At the LAK on r2SCAN geometries level, an In atom (neighbours O at 2.13, 2.16, 2.22, 2.26 and 2.36 Å; nearest metal Zn at 3.09 Å; 2.0 Å from the defect) with the most spin in its sphere at an O vacancy (charge +1; the missing O was bonded to 1 In and 2 Zn; nearest metals In at 2.0 Å, Zn at 2.1 Å, Zn at 2.2 Å, In at 3.3 Å and Ga at 3.5 Å) in amorphous 3:1:2 indium-gallium-zinc oxide (remark: a learned potential made the glass; this form is never the stable one in HSE06) shows a s contribution to the local spin moment in the PAW sphere of 0.096 electrons, a p-orbital spin population in the atom's PAW sphere of 0.068 electrons and a n_d↑ − n_d↓ in the atom's PAW sphere of 0.004 electrons.
At the r2SCAN+rVV10//rev-vdW-DF2 level, SiI2CH3 adsorbed on the Si-terminated TaSi2(10-12) surface (remark: the same calculation in rev-vdW-DF2 missed its lab check) shows an E_form using CH4, SiH4, HI and H2 gases as references of -2.47 eV.
According to r2SCAN, 4H-SiC (P63mc) with N on 1.56% of the Si sites (7.6×10²⁰ cm⁻³) (periodic array of neutral dopants, site beside 4 C (quasi-cubic), at the undoped r2SCAN lattice, site symmetry m, no spin-orbit coupling) (remark: not checked against measurements; another form is close in energy, and other methods may prefer it) has an E_V(doped) − E_V(undoped) with the host cores aligned of 0.090 eV, a valence-band-edge spectral weight after doping of 77 %, an atom-projected weight of N at the valence band edge E_V of 2.7 %, an exchange splitting of the valence band maximum (minority minus majority spin) of 0.085 eV, a ΔE_C on doping (host-core aligned) of 0.012 eV and an unfolded spectral weight of the conduction band minimum of 86 %.
According to harmonic transition-state theory on rev-vdW-DF2, the reaction Al(CH3CH(CH2)CH3)3* + CuCl* → Al(CH3CH(CH2)CH3)3Cl* + Cu* on Al-terminated θ-CuAl2(001) (remark: this method missed its lab check on barriers; only an estimate, as no saddle converged; further bonds break past the saddle) has a log10 k_fwd (s⁻¹ per site, unit coverages) at 200 °C of 1.2, a log10 k_fwd (s⁻¹ per site, unit coverages) at 300 °C of 3.0 and a log10 k_fwd (s⁻¹ per site, unit coverages) at 400 °C of 4.2.